First-principles data

At the r²SCAN+rVV10 level, the reaction Ge-S + H2O → Ge-OH + H-S of one molecule with one Ge-S bond in a-GeS2 (local geometry of one site picked for low-energy transition and final states: 2.14 Å bond from the attacked Ge (3 S ligands) to the leaving S (bound to 2 Ge, 100° apart)) (remark: a learned potential made the glass) shows a zero-point correction to the energy of the molecule beside the bond before it reacts (relative to the free gas and the empty glass) of 0.06 eV.

At the r²SCAN + Boltzmann transport level, CsCl-type IrAl(110) + 1 adsorbed Al atom per cell (surface cell area 101 Å²) (remark: this method missed its lab check on pure metals; a wider cell would probably scatter more) shows a diffuseness 1 - p of electron scattering (share of drift momentum lost, 0 if specular) of 0.300, an added resistivity times thickness per surface of a thick film (averaged over current directions) of 13.04 μΩ cm nm, an added resistivity times thickness per surface of a thick film (current along [001]) of 7.18 μΩ cm nm, an added resistivity times thickness per surface of a thick film (current along [1-10]) of 18.72 μΩ cm nm, a diffuse-scattering cross-section per defect of 5.3 Å² and a rise in resistivity times thickness over the clean surface's, scaled to one defect per nm² of 2.28 μΩ cm nm.

According to ωB97M-V/SMD//B3LYP-D4, the aqueous oxidation of the Si-Si bond of SiH-Si at a corner of a ten-atom cage cut from silicon and capped with H, as on a (111) face (a cluster model of silicon) by HO2⁻ (explicit solvation by 3 extra waters, 1 molar etchant, oxidation in more than one elementary step) (remark: this method missed its lab check) has a gas-phase electronic part of the Gibbs energy barrier at 25 °C of -113.8 kJ/mol, a continuum solvation part of the Gibbs energy barrier at 25 °C of 100.0 kJ/mol, a zero-point part of the Gibbs energy barrier at 25 °C of 4.6 kJ/mol, a thermal enthalpy part of the Gibbs energy barrier at 25 °C of 1.4 kJ/mol and an entropic (-TΔS) part of the Gibbs energy barrier at 25 °C of 53.1 kJ/mol.

At the r²SCAN-D4//ωB97X-D3(BJ) level, the gas-phase dissociative electron attachment e⁻ + GeCl(OH)3 → Ge(OH)3⁻ + Cl (remark: not checked against measurements) shows a thermochemical threshold energy at 0 K of 1.68 eV.

In the lab, TaSi2 (P6222) shows a work function of 4.71 eV (298 K). At the r²SCAN+rVV10//rev-vdW-DF2 level, the (10-11) surface of TaSi2 (space group P6422) (outer planes as cut: Si/TaSi/Ta/TaSi at depths of 0.0/0.5/1.1/1.7 Å) (remark: not checked against measurements) shows a work function of 4.6 eV.

According to PBE0-D3(BJ), the gas-phase reaction MoF5(NiPr2) → MoF5 + NiPr2 (remark: not checked against measurements) has a bond dissociation enthalpy at 298 K of 182.9 kJ/mol and a reaction entropy at 298 K and 1 bar of 215 J/(mol K).

At the ωB97M(2)//PBE0-D3(BJ) level, the gas-phase reaction CH3CH(CH3)CHC(CH3)CH3 → CH3CHCHC(CH3)CH3 + CH3 shows a reaction enthalpy at 298 K of 312.0 kJ/mol.

At the one-shot HSE06 on r²SCAN+rVV10 orbitals and geometries level, an isolated TiO2(001) slab of 6 cation layers cleaved from bulk anatase (I41/amd) (2×2 slab, coverage of 3 HF per 57 Å² on each face) (remark: not checked against measurements) shows a surface energy (mean of both faces, relative to the crystal and free HF at 0 K) of -0.3 J/m2 and an energy change from the bare film (per HF taken up, negative if favorable) of -1.612 eV.

At the scalar-relativistic ωB97M-V level, a single gas-phase pair of neutral F and Cd atoms (lowest potential curve found, separated-atom asymptote set to zero) (remark: not checked against measurements) shows an interaction energy (0.2 Å apart) of 8071.3 eV, an interaction energy (0.25 Å apart) of 4975.5 eV, an interaction energy (0.3 Å apart) of 3251.9 eV, an interaction energy (0.35 Å apart) of 2244.9 eV, an interaction energy (0.4 Å apart) of 1615.1 eV and an interaction energy (0.45 Å apart) of 1180.7 eV.

At the transition-state theory on rev-vdW-DF2//r²SCAN+rVV10 level, the reaction O-H* + Ru(dmpd)2 → O-Ru(dmpd)* + Hdmpd (Ru(dmpd)2 = bis(2,4-dimethylpentadienyl)ruthenium) on amorphous MoO3 with 4.1 OH per nm² (a model of molybdenum's native oxide) (1.46 nm² cell, gas at 10 Pa) (remark: this method missed its lab check on sticking probabilities; an upper limit; from a constrained structure, not a true saddle; one patch of a glass that a learned potential made; with estimated vibrations) shows a log10 of the reaction probability per collision (250 °C) of -10.2.

At the PBEsol ΔSCF on r²SCAN+rVV10 geometries level, an S atom (bonded to H and C, and to Al of the surface) of intact adsorbed MeSH on amorphous Al2O3 with 7.2 OH groups/nm² (surface coverage 0.90 nm⁻²) (remark: not checked against measurements; one small patch, and a learned potential made the glass; the surface is metastable, as it has a lower form) shows a core-level S 2p3/2 binding-energy shift (relative to S bonded to H and C in gaseous MeSH) of 0.06 eV.

At the LAK on r²SCAN geometries level, an O atom (bonded to 1 In and 2 Ga at 1.87 to 2.10 Å) in amorphous In-Ga-Zn oxide (In:Ga:Zn = 2:1:1) (defect-free, quenched sample 1) (remark: such values missed their lab check; a learned potential made the glass) shows a quadrupole coupling C_Q of ¹⁷O of 3.80 MHz.

At the DFT-PBEsol level, rock-salt Ga0.75Sc0.25N doped with 8.33 at.% Lu (cation basis) (fully relaxed, single Ga32Sc12Lu4N48 SQS) (remark: not checked against measurements) shows a lattice constant a of 4.341 Å.

According to HSE06 on r²SCAN geometries, an O atom (neighbours Zn at 1.90 Å (which has 3 O), Zn at 1.96 Å (4 O), In at 2.06 Å (3 O); 4.19 Å from the defect) at an O vacancy holding one H (charge 0; as H on metal; the missing O was bonded to 2 In and 1 Zn; nearest metals Zn at 1.7 Å, In at 2.3 Å, In at 2.4 Å, Ga at 3.2 Å and Ga at 3.7 Å) in low-density amorphous structure of InGaZnO4 at 4.75 grams per cubic centimetre (remark: a learned potential made the glass; this form is never the stable one in HSE06) has a net s spin on the atom (in its PAW sphere) of 0.010 electrons and a net p spin on the atom (in its PAW sphere) of 0.088 electrons.

According to RPBE on r²SCAN geometries, Zn on Ti's site in TiSi2 (space group Fddd) (remark: not checked against measurements) has a solution energy (against bulk Zn and bulk Ti) of 3.43 eV.

At the ωB97M-V//ωB97X-D3(BJ) level, the gas-phase dissociation CF3CHFCHF2⁻ (much stretched) → CHF2CFCF3 + H⁻ (parent molecule: 1,1,1,2,3,3-hexafluoropropane) (remark: not checked against measurements) shows a dissociation energy at 0 K of 3.59 eV.

According to PBE0-D3(BJ)//ωB97X-D3(BJ), the gas-phase dissociation Ru(dmbd)(CO)2 → Ru(dmbd)(CO) + CO (dmbd: 2,3-dimethylbutadiene) (remark: not checked against measurements) has a bond dissociation energy at 0 K of 1.99 eV.

At the r²SCAN-D4//ωB97X-D3(BJ) level, the gas-phase dissociative ionization e⁻ + Zr(NHMe)4 → Zr(NHMe)3 + NHMe⁺ (rearranged) + 2 e⁻ (remark: not checked against measurements) shows a thermochemical threshold energy at 0 K of 9.85 eV.

At the DFT-PBEsol level, a single copper adatom on a pseudomorphic nickel monolayer on copper (100) (remark: not checked against measurements; the added element's arrangement is assumed) shows a hopping diffusion barrier in the easiest direction of 0.710 eV and a barrier for exchange with a surface atom of 0.491 eV.

According to DFT-HSE06, a vacancy of N in β-Si3N4 (space group P63/m) (charge -2, spin 1/2, on the N site with 3 Si at a mean 1.74 Å, about Cs symmetry, nucleus: Si with 4 N at 1.71 to 1.75 Å, 5.19 Å from the atom with the most spin, mean of 2 alike) (remark: the isotropic part lacks core polarization) has a principal ²⁹Si hyperfine value (smallest in size) of -53.3 MHz, a principal ²⁹Si hyperfine value (middle in size) of -53.5 MHz and a principal ²⁹Si hyperfine value (largest in size) of -61.2 MHz.

According to RPBE, a lattice vacancy in fcc Rh (remark: the same calculation in PBEsol missed its lab check) has an isotropic principal value of the elastic dipole (positive if it expands the crystal) of -7.3 eV.

According to r²SCAN+rVV10, AlN (wurtzite), Li content 4.17% and Ta content 4.17% of cation sites (fully relaxed, single Al44Li2Ta2N48 SQS) has an effective coordination number of Al of 3.9, a mean bond length of Al of 1.888 Å, an effective coordination number of Li of 3.9, a mean bond length of Li of 2.044 Å, an effective coordination number of Ta of 4.0 and a mean bond length of Ta of 1.941 Å.

At the ωB97M-V/C-PCM//B3LYP-D4 with no outer waters level, the reaction [Zr(OH)2(H2O)6]²⁺ + C3H4O4 ⇌ [Zr(C3H3O4)(OH)(H2O)5]²⁺ + 2 H2O in aqueous solution (ligand, in any protonation state: malonate) (remark: not checked against measurements, and ωB97M-V/SMD's mean absolute error on binding constants is 8.1 log units) shows a log10 of the equilibrium constant at 25 °C of 3.6.

At the r²SCAN+rVV10 level, the reaction Si-CH3 + HF → Si-F + CH4 of one molecule with one Si-CH3 bond in hydrogenated amorphous SiCN with 39 atomic percent hydrogen (simulated as Si36N22C28H54) (one bond chosen as representative, 1.87 Å long, coordination 2 N + 2 C at the attacked Si and 3 H + 1 Si at the leaving C, angles to the bond at that C 107°, 111°, 115°) (remark: the glass is a bond-switching model) shows a zero-point correction to the energy of the molecule beside the bond before it reacts (relative to the free gas and the empty glass) of 0.07 eV, a zero-point correction to the transition-state energy (relative to the free gas and the empty glass) of -0.04 eV and a zero-point correction to the reaction energy (from the free gas and the empty glass, with the by-product removed to the gas) of 0.03 eV.

According to optB88-vdW//rev-vdW-DF2, CH3OH adsorbed on Al-terminated Al3Ti(110) (remark: the same calculation in rev-vdW-DF2 missed its lab check on binding energies) has a harmonic free energy of adsorption at 10 Pa (200 °C) of 0.46 eV, a harmonic free energy of adsorption at 10 Pa (300 °C) of 0.69 eV and a harmonic free energy of adsorption at 10 Pa (400 °C) of 0.92 eV.

According to DFT-r2SCAN, Pca2₁ HfO2 with 18.8% Cr on cation sites, compensated by vacancies on 4.69% of O sites (fully relaxed, single Hf26Cr6O61 SQS) (remark: not checked against measurements) has a lattice constant a of 5.199 Å, a lattice constant b of 5.009 Å and a lattice constant c of 5.038 Å.

At the RPBE ΔSCF on r²SCAN+rVV10 geometries level, a surface Ru atom (bonded to 6 Al and 4 Ru, and to Si of the adsorbate; level with the adsorbate-free surface's top heavy atom) beside intact adsorbed Si(OEt)4 on clean RuAl(110) (surface coverage 1.00 nm⁻²) (remark: its lab check passed, but had no case like this; at best metastable, as a reacted form is lower) shows a core-level Ru 3d5/2 binding-energy shift (relative to the substrate's own line) of 0.05 eV.

At the RPBE on rescaled PBEsol geometries level, the open ledge with line direction [1-100] on the (0001)-oriented surface of Co (space group P63/mmc) (unreconstructed monatomic steps, vicinal (1 1 -2 10) surface, terrace width 6.1 Å, averaged over the two alternating steps) (remark: such dipoles came out smaller than the few measured ones) shows a step dipole moment per period (positive if it lowers the work function) of 0.364 D.

At the ωB97M-V/C-PCM//B3LYP-D4 level, the breaking of the silicon-silicon bond in SiF3-SiH3 (a molecular model of silicon) by HF under aqueous conditions (microsolvated by 3 extra waters, 1 mol/L etchant, associative route) (remark: this method missed its lab check; a lower path may exist) shows a Gibbs energy barrier at 25 °C (largest rise from the reactants or any minimum reached first) of 114.2 kJ/mol and a log10 of the Eyring rate per bond in s⁻¹ (25 °C, 1 mol/L of etchant) of -7.2.

At the RPBE on r²SCAN geometries level, rhodium at the aluminum position in NiAl (space group Pm-3m) (chemical potentials bounded by the elemental phases or spontaneous vacancy formation, competing compounds not considered) (remark: not checked against measurements) shows a solution energy (Ni-rich, Rh from bulk Rh) of -0.16 eV and a solution energy (Al-rich, Rh from bulk Rh) of 0.88 eV.

At the r²SCAN+rVV10 level, germanium-doped tetragonal-phase Hf0.5Zr0.5O2 (P42/nmc), doping level 6.25% of cation sites (fully relaxed, single Hf15Zr15Ge2O64 SQS) (remark: the cell is held, and may deform if free) shows a mean Born effective charge of Ge of 3.93 e, a mean Born effective charge of Hf of 5.29 e, a mean Born effective charge of Zr of 5.38 e and a mean Born effective charge of O of -2.62 e.

According to transition-state theory on CCSD(T)//PBE0-D3(BJ) with Lindemann falloff, the gas-phase reaction Al(CH2CHCH2)(CH3)2 → AlH(CH3)2 + CH2CCH2 (remark: the same calculation in ωB97M-V missed its lab check on main-group rates; a bond opens before this saddle, over an unknown barrier) has a log10 of an upper bound on the rate constant in s⁻¹ (300 °C, in 100 Pa of N2) of -4.1.